When CdIn4Sn in Cmmm is calculated with DFT-r2SCAN, the √⟨v_F²⟩ is 13.28 10⁵ m/s, the plasma frequency along the a axis is 8.52 eV, the Drude plasma frequency for E ∥ b is 8.62 eV and the c-axis plasma energy ħω_p is 8.38 eV.
We ran DFT-r2SCAN on Cu₂In₃Sn in P4̄m2, No. 115 and found that its √⟨v_F²⟩ is 11.36 10⁵ m/s, its plasma frequency along the a axis is 7.34 eV, its Drude plasma frequency for E ∥ b is 7.34 eV and its c-axis plasma energy ħω_p is 6.74 eV.
When Al₃Ge in Cmcm, No. 63 is calculated with DFT-r2SCAN, the √⟨v_F²⟩ is 9.46 10⁵ m/s, the plasma frequency along the a axis is 8.21 eV, the Drude plasma frequency for E ∥ b is 1.28 eV and the c-axis plasma energy ħω_p is 7.42 eV.
We ran DFT-r2SCAN on Ir₂Al₃ in I4/mmm, No. 139 and found that its √⟨v_F²⟩ is 3.97 10⁵ m/s.
When BiGa₂O₆ in P4₂/mnm, No. 136 is calculated with DFT-r2SCAN, the √⟨v_F²⟩ is 1.09 10⁵ m/s, the plasma frequency along the a axis is 1.37 eV, the Drude plasma frequency for E ∥ b is 1.37 eV and the c-axis plasma energy ħω_p is 0.68 eV.
When Ag3Cd2In in P2/c is calculated with DFT-r2SCAN, the √⟨v_F²⟩ is 12.81 10⁵ m/s, the plasma frequency along the a axis is 7.47 eV, the Drude plasma frequency for E ∥ b is 7.57 eV and the c-axis plasma energy ħω_p is 7.75 eV.
When Ba2YCu in Cmcm is calculated with DFT-r2SCAN, the √⟨v_F²⟩ is 2.35 10⁵ m/s, the plasma frequency along the a axis is 2.03 eV, the Drude plasma frequency for E ∥ b is 0.61 eV and the c-axis plasma energy ħω_p is 2.03 eV.
When AgSe in F4̄3m, No. 216 is calculated with DFT-r2SCAN, the √⟨v_F²⟩ is 5.35 10⁵ m/s, the plasma frequency along the a axis is 5.17 eV, the Drude plasma frequency for E ∥ b is 5.17 eV and the c-axis plasma energy ħω_p is 5.17 eV.
We ran DFT-r2SCAN on TiNiCu2 in I4/mmm and found that its √⟨v_F²⟩ is 3.39 10⁵ m/s, its plasma frequency along the a axis is 4.59 eV, its Drude plasma frequency for E ∥ b is 4.59 eV and its c-axis plasma energy ħω_p is 2.23 eV.
We ran DFT-r2SCAN on MoP in P6̄m2, No. 187 and found that its √⟨v_F²⟩ is 6.73 10⁵ m/s, its plasma frequency along the a axis is 5.21 eV, its Drude plasma frequency for E ∥ b is 5.21 eV and its c-axis plasma energy ħω_p is 6.06 eV.
When Ta₂NbRu₃ in Pmma, No. 51 is calculated with DFT-r2SCAN, the √⟨v_F²⟩ is 4.75 10⁵ m/s, the plasma frequency along the a axis is 2.60 eV, the Drude plasma frequency for E ∥ b is 5.05 eV and the c-axis plasma energy ħω_p is 4.82 eV.
When Sc₃HfN₄ in C2/m, No. 12 is calculated with DFT-r2SCAN, the √⟨v_F²⟩ is 8.10 10⁵ m/s, the plasma frequency along the a axis is 4.93 eV, the Drude plasma frequency for E ∥ b is 4.98 eV and the c-axis plasma energy ħω_p is 4.42 eV.
We ran DFT-r2SCAN on Po3Te2 in R-3m and found that its √⟨v_F²⟩ is 14.52 10⁵ m/s, its plasma frequency along the a axis is 9.88 eV, its Drude plasma frequency for E ∥ b is 9.88 eV and its c-axis plasma energy ħω_p is 8.33 eV.
We ran DFT-r2SCAN on As₂Te in P3̄m1, No. 164 and found that its √⟨v_F²⟩ is 15.14 10⁵ m/s, its plasma frequency along the a axis is 10.67 eV, its Drude plasma frequency for E ∥ b is 10.67 eV and its c-axis plasma energy ħω_p is 10.77 eV.
When YAg in Cmcm, No. 63 is calculated with DFT-r2SCAN, the √⟨v_F²⟩ is 3.68 10⁵ m/s, the plasma frequency along the a axis is 3.66 eV, the Drude plasma frequency for E ∥ b is 3.41 eV and the c-axis plasma energy ħω_p is 3.72 eV.
When TiTaN2 in P4/mmm is calculated with DFT-r2SCAN, the √⟨v_F²⟩ is 9.20 10⁵ m/s, the plasma frequency along the a axis is 9.65 eV, the Drude plasma frequency for E ∥ b is 9.65 eV and the c-axis plasma energy ħω_p is 9.42 eV.